{"formula": "gaseous GeCl(NH2)3", "case": "name: triaminochlorogermane", "xc": "ωB97X-D3(BJ)", "E_ZPE [eV]": 2.175}